First-principles data

PBEsol gives Cs3YBr6 [Fm-3m, No. 225] (P = 1.5 GPa) a mean electron effective mass of 0.37 m_e.

LDA predicts that ordered Ge0.7Si0.3 [R3m, No. 160] has a mean electron effective mass of 0.26 m_e.

r2SCAN+rVV10 gives InGaSe2 [R3m] a mean electron effective mass of 0.12 m_e.

PBE predicts that In2GaAlS6 [R3] has a mean electron effective mass of 0.09 m_e.

PBEsol gives LiLa4AuO8 [Cmmm, No. 65] (uniaxial [001] strain of +1.5%) a mean electron effective mass of 1.23 m_e.

PBE gives SrBi2O6 [P-31m, No. 162] a mean electron effective mass of 0.39 m_e.

PBEsol+D3(BJ) gives cuprite Cu2O (+2.4% equibiaxial strain in (001)) a mean electron effective mass of 0.90 m_e. In the lab, unstrained Cu2O (cuprite, Pn-3m) shows an electron mass of 0.99 m_e (polaron mass, uncorrected).

PBEsol predicts that Ga2AlP3 [I-4m2, No. 119] (remark: doubtful) has a mean electron effective mass of 0.36 m_e.